MS0 gives LaCuS2 in Pmma a formation enthalpy of -1.43 eV/atom.
MACE-MPA-0 (machine-learned potential) predicts that C5 Si3 Ti2 in I-4m2 has a formation enthalpy of -0.15 eV/atom.
HSE06+D3(BJ) predicts that Hf2ZrS2TeSe3 in Cm (remark: doubtful: it includes the strain energy of another functional's geometry) has a formation enthalpy of -1.54 eV/atom.
r²SCAN predicts that Co2 Ga1 Li1 Se4 in I-42m has a formation enthalpy of -0.68 eV/atom.